Task: estimate the PBE+D3(BJ) result for NbMoS₂Se₂ [P-6m2] (at 6 gigapascals).
Answer: calculated electronic band gap 0.0 eV